Simulation summary

We ran DFT-HSE06 on a lithium interstitial defect in α-As$_2$Se$_3$ and found that its distance from the Li atom to its nearest neighbour, Se (charge +1) is 2.65 Å.